crystal & space group & system & functional & remark & result & measured \\
\hline
SnCd7Se4Te4 & Pm & on the lattice of SnGe7Se4Te4 & rev-vdW-DF2 & - & density of states within about 0.4 eV of the Fermi level 0.198 states/eV per atom & - \\
Ag4PbGeSe2Te4 & #8 & - & DFT-PBEsol & - & density of states within about 0.4 eV of the Fermi level 0.441 states/eV per atom & - \\
La3TiSb5 & #193 & - & EV93 & doubtful: the k-mesh, or the interpolation on it, may be too coarse & density of states within about 0.4 eV of the Fermi level 0.434 states/eV per atom & - \\
TaNb2MoS8 & #25 & at a pressure of 0.5 GPa & MS1 & - & density of states within about 0.4 eV of the Fermi level 0.536 states/eV per atom & - \\
BiSb3S6 & #15 & - & DFT-r2SCAN & doubtful: the cells may differ in a second way, such as a distortion that only some of them made, so their differences needn't come from the stated change & density of states within about 0.4 eV of the Fermi level 0.306 states/eV per atom & - \\
δ-MoN & P63mc & - & DFT-HSE06 & - & density of states within about 0.4 eV of the Fermi level 0.265 states/eV per atom & - \\
Pd3TaTeSe7 & #6 & under uniaxial strain of -1.2% in the [001] direction & mBEEF & - & density of states within about 0.4 eV of the Fermi level 0.391 states/eV per atom & - \\
Ag3Cd2AsO6 & C2/m & +3.6% shear strain between [010] and [100] & DFT-PBEsol & - & density of states within about 0.4 eV of the Fermi level 0.149 states/eV per atom; energy relative to the unstrained cell 1.986 meV/atom; shear stress 1.282 GPa & - \\
CoAuCuBi3 & P-3m1 & - & DFT-r2SCAN & - & density of states within about 0.4 eV of the Fermi level 0.602 states/eV per atom & - \\
Fe7Pt3PdNi3 & #99 & at the lattice parameters of Fe7Co3PdNi3 & DFT-r2SCAN & doubtful: it relaxed to a cell whose proportions differ from the given one's by over 8% & density of states within about 0.4 eV of the Fermi level 0.846 states/eV per atom; spin polarisation near the Fermi level -72.14 %; shear modulus (Hill average) 59.00 GPa; Young's modulus (Hill average) 165.6 GPa; elastic constant C11 347.4 GPa; elastic constant C12 219.9 GPa & - \\
Fe2Ga2O5 & P-3m1 & spins alternating (11-20) planes & DFT-r2SCAN & - & density of states within about 0.4 eV of the Fermi level 0.256 states/eV per atom; largest spin moment on one atom 3.614 μB & - \\
SrNi3O4 & #223 & - & DFT-r2SCAN & - & density of states within about 0.4 eV of the Fermi level 0.353 states/eV per atom & - \\
Fe10SnPb & C2/m & - & WC & - & density of states within about 0.4 eV of the Fermi level 0.843 states/eV per atom; spin polarisation near the Fermi level -25.12 %; largest spin moment on one atom 2.612 μB & - \\
IrAlO4 & #109 & - & DFT-PBEsol & - & density of states within about 0.4 eV of the Fermi level 0.336 states/eV per atom & - \\
Nb5Ge3 & I4/mcm & +1% biaxial strain in the (100) plane & DFT-r2SCAN & - & density of states within about 0.4 eV of the Fermi level 0.422 states/eV per atom; energy relative to the unstrained cell 4.058 meV/atom; mean in-plane stress, positive in tension 3.796 GPa & - \\
NiCo & #51 & at a pressure of 9 GPa & TM & - & density of states within about 0.4 eV of the Fermi level 0.942 states/eV per atom; spin polarisation near the Fermi level -69.40 %; largest spin moment on one atom 1.759 μB & NiCo (Fm-3m) at ambient pressure: ordered moment 1.8 μB (for Co, neutron diffraction) \\